| compound | case | method | remark | relaxed O-H bond length, charge -1 [Å] | harmonic wavenumber of the O-H stretching vibration for charge state -1 [cm⁻¹] | anharmonic O-H stretch wavenumber, charge state -1 [cm⁻¹] | harmonic vibrational frequency of the O-D stretch, charge -1 [cm⁻¹] | anharmonic O-D stretch wavenumber at charge state -1 [cm⁻¹] |
|---|---|---|---|---|---|---|---|---|
| an In vacancy with added 2 H near the interface of amorphous HfO2 on amorphous In3GaZn2O8 | 3.2 Å into the amorphous In3GaZn2O8 from interface 1 | r2SCAN meta-GGA | one site in one model; this method missed its lab check | 0.975 | 3582 | 3369 | 2608 | 2495 |